MgAl2Se4 (Pnma), (100) surface
functional: r2SCAN+rVV10
E_surf: 0.6 J/m2

trigonal ordered Mg0.5Zn0.5O (P3m1)
functional: HSE06
theoretical bandgap: 3.5 eV
experiment: Mg0.5Zn0.5O (alloy): band gap = 4.5 eV (film, metastable solid solution)